r2SCAN+rVV10 run on otherwise H-covered Si(001)-2×1, with its top layer of Ge, band of the rock of BH2 bonded to two Ge (mixed with the twist of BH2 bonded to two Ge; one mode per cell) at the reacting site after the step B2H6(g) → BH3* + BH3(g) (at the two atoms of one dimer (bare Ge and bare Ge)), 2.4 nm² cell (remark: the product may have lower forms) finished: relative contribution of the named vibration to the band = 69 %
scalar-relativistic MP2 run on isolated P⁰–Hf⁰ atom pair, lowest electronic state found, head-on collision, by centre-of-mass energy (remark: not checked against measurements) finished: internuclear separation at closest approach for E = 1000 eV = 0.567 Å
r2SCAN on r2SCAN+rVV10 geometries run on free-standing (001) slab of polar orthorhombic (Pca21) HfO2 with 6 cation layers, polar axis c, 1×2 cell, with 2 × (OH⁻ added on the positive face and H⁺ added on the negative face), doped with 2 Sc for Hf and 1 O vacancy per 52 Å² cell, dopants in the outermost cation layer at the polarization's positive face (remark: not checked against measurements; sensitive to the arrangement of H) finished: vacuum-level offset of the doped film minus that of the undoped film (positively polarized surface relative to negatively polarized surface) = -0.06 eV
RPBE//rev-vdW-DF2 run on CH3CCH adsorbed on Si-terminated PtSi(011) (axes b < a < c) (remark: the same calculation in rev-vdW-DF2 missed its lab check) finished: surface binding energy of the adsorbate, Eb (negative if bound) = -1.69 eV, formation energy referenced to gas-phase CH4 and H2 = 3.28 eV
PBE0-D3(BJ)//ωB97X-D3(BJ) run on gas-phase dissociative ionization e⁻ + WCp(CO)(NO) → WCp(NO)⁺ + CO + 2 e⁻ (remark: not checked against measurements; the double hybrid and the other functionals disagree; a ground state's spin is unsure) finished: 0 K thermochemical limit for the reaction = 9.10 eV
r2SCAN with half a core hole run on amorphous In-Ga-Zn-O (In:Ga:Zn = 5:1:3), O atom (neighbours In at 2.09 Å (which has 5 O), In at 2.11 Å (5 O), In at 2.15 Å (5 O); 1.93 Å from the defect) at an O vacancy (charge +2; the missing O was bonded to 4 In; nearest metals In at 2.1 Å, In at 2.4 Å, In at 2.5 Å, In at 2.6 Å and Zn at 3.7 Å) (remark: such values missed their lab check; a learned potential made the glass) finished: O K-edge NEXAFS onset shift referenced to the same atom without the defect = -0.22 eV, shift in the center of gravity of the O K-edge absorption relative to the same atom without the defect = -0.30 eV
r2SCAN+rVV10 run on Yb in place of Al at the 180° domain wall on (21-30) in wurtzite AlN, an IDB* with a kink every 2½ cells, whose step moves those kinks, charge 0, one defect per 82 Å² of wall finished: min. Yb bond length (most stable DW site) = 2.12 Å, q_Bader(Yb) at the most stable domain-wall site = 1.92 e, shortest bond length of Yb in the energetically favored domain = 2.13 Å, Yb Bader charge in the more stable domain = 1.91 e
r2SCAN+rVV10 run on clean (110) surface of RuAl, surface Ru atom (bonded to H, 6 Al and 4 Ru; level with the adsorbate-free surface's top heavy atom; one of 2 alike) beside reacted Pt(MeCp)Me3 (split into C8H12Pt (on Al and Ru), CH3 (on Al and Ru) and H (on Ru)), coverage 1.00 per nm² (remark: other products may be lower) finished: d(Ru–H) = 1.74 Å, smallest bonded Ru–Al distance = 2.54 Å, longest Ru-Al bond distance = 2.68 Å, min. Ru-Ru bond distance = 2.86 Å, largest bond length d(Ru–Ru) = 3.03 Å
r²SCAN run on low-density amorphous InGaZnO4 (5.53 g/cm³), In atom (neighbours O at 2.09, 2.12, 2.12, 2.21 and 2.51 Å; nearest metal Ga at 3.13 Å; 2.74 Å from the defect) at interstitial H (charge +1; as a hydroxyl; nearest metals Zn at 2.5 Å, In at 2.6 Å, In at 2.6 Å, In at 2.7 Å and Ga at 2.9 Å) (remark: not checked against measurements; a learned potential made the glass; without the cell's charged background, about 0.2 eV higher per unit of positive charge; with the core hole its sign may differ) finished: initial-state In 1s core-level shift (CLS) from the mean In binding energy in the defect-free film = 0.82 eV, In 1s binding energy shift without final-state effects, relative to the same atom in the absence of the defect = 0.65 eV
PBE0-D3(BJ) run on gaseous Pd(PMe3)4 finished: μ = 0.00 D, energy of the highest occupied molecular orbital = -4.55 eV, theoretical ΔE_HOMO-LUMO = 4.22 eV, zero point energy = 1195.5 kJ/mol, molar entropy under standard conditions of pressure, 298 K = 802 J/(mol K), harmonic frequency of the strongest IR band = 946 cm-1
r²SCAN run on amorphous In-Ga-Zn-O (In:Ga:Zn = 5:1:6), In atom (bonded to 5 O; 3.98 Å from the defect) at an O vacancy (charge +2; the missing O was bonded to 4 In; nearest metals In at 1.7 Å, In at 2.1 Å, In at 2.3 Å, In at 2.5 Å and Zn at 3.2 Å) (remark: such values missed their lab check, which had only other elements; a learned potential made the glass; includes a lasting rearrangement of the glass) finished: ¹¹⁵In quadrupolar coupling constant C_Q = -228 MHz, quadrupolar asymmetry = 0.80
r2SCAN+rVV10 run on carbon-bridged OSG (SiCOH) with bridging CH2:O = 1:3 (model Si32C16O48H32), one H2 molecule, at one cell's bottleneck, in a ring of 7 Si and 7 O atoms, centred 2.48 Å from the nearest atom of the undisturbed glass, closest contact H to O 2.25 Å (remark: the glass is a bond-switching model) finished: diffusion jump length λ = 4.5 Å, maximum net host-atom displacement Δr_max for the jump = 0.1 Å, Em of that single hop from its higher-energy site (coarser settings) = 0.18 eV, single-jump Ea from the more stable side (coarser settings) = 0.22 eV
PBE0-D3(BJ) run on gas-phase reaction [AlCl2(OAc)]2 → 2 AlCl2(OAc) (remark: not checked against measurements) finished: 298 K dissociation enthalpy = 149.2 kJ/mol, ΔS(298 K, 1 bar) for the reaction = 196 J/(mol K)
r2SCAN+rVV10 run on hydroxylated monoclinic HfO2(-111), with 2.3 terminal OH and 2.3 bridging OH per nm², reaction O-H* + AlMe2(OiPr) → O-AlMe(OiPr)* + CH4 (first ligand exchange), 1.31 nm² cell finished: vacuum-referenced highest occupied level of the unreacted slab = -7.02 eV, E_LUMO of the slab vs. vacuum (before the step) = -2.18 eV, change in the supercell dipole moment along the outward surface normal from the pre-reaction surface to the TS = 0.13 e Å
PBE0-D3(BJ) run on the gas-phase reaction GaEt3 + H2S → GaEt2(SH) + C2H6 (remark: not checked against measurements; the barrier from the reactants' complex may be much higher) finished: one-step activation enthalpy at 298 K relative to the separated reactants = 21.6 kJ/mol, entropy of the transition state relative to the separated reactants at 298 K and 1 bar, single step = -153 J/(mol K)
r2SCAN+rVV10 run on Pt(111) with 0.9 F per nm² on its terrace, etch step *PtF4 + *F → PtF5(g) (the Pt is an adatom, and takes F from the terrace), 1.07 nm² cell (remark: not checked against measurements; its electronic state is in doubt) finished: reaction barrier with respect to the path's starting point = 1.02 eV, ETS − E_products(ads) = 0.61 eV